Simulation summary

LaRhBN [P4/nmm]
functional: GGA-PBEsol
elastic constant C33: 320.4 GPa
elastic constant C44: 66.99 GPa
Poisson's ratio (Voigt–Reuss–Hill average): 0.320
longitudinal sound speed in the polycrystalline material: 5.886 km s⁻¹
transverse wave speed cT in a polycrystalline solid: 3.029 km s⁻¹
θD from elastic constants: 421.8 K

Mo2CoNi [I4/mmm], (100) surface, 7.4 Å film
functional: SCAN+rVV10
remark: doubtful: it includes the strain energy of another functional's geometry
E_surf: 3.11 J/m2

Pt₄SSe₇ [P3m1], Se-site Br (Br_{Se}) (site 1 of 7), 1 out of 21
functional: HSE06+D3(BJ)
remark: doubtful: it relaxed to a cell whose proportions differ from the given one's by over 8%
density of electronic states g(E) within roughly 0.4 eV on either side of the Fermi level: 0.216 states/eV per atom

CaLaPd5P2 [P4/mmm], Ba substituting for Ca, 1 in 4
functional: PET-OMAD-S (machine-learned potential)
ΔE_sub: 1.32 eV

indium gallium arsenide (InGaAs₂) [Pmm2], As-site P (P_{As}) (next to 3 Ga and 1 In), 1 out of 12
functional: r²SCAN
cell parameter a: 4.142 Å
cell parameter along the b axis: 12.53 Å
c-axis length: 5.845 Å
average of the 4 shortest interatomic distances from the doping site: 2.455 Å
change in average atomic volume: -0.939 %

hafnium zirconium tantalum selenide (HfZrTa₂Se₈) [C2/m], free-standing 2D crystal, layer count 1
functional: rVV10
density of electronic states g(E) within roughly 0.2 eV on either side of the Fermi level: 0.404 states/eV per atom

Sr₄Ga₂SiGeN₂ [Pm]
functional: GGA-PBEsol
B0: 54 GPa

Ag₃SiTe₄ [Pmn2₁], neutral vacancy on the Te sublattice (V_{Te}) (site 2 of 3), 32-atom supercell, referenced to the pure elements
functional: GGA-PBEsol
formation energy E_f: 1.58 eV